First-principles data

Rb2AgGdCl6 in Fm-3m | r2SCAN+rVV10 | formation energy: -2.1 eV/atom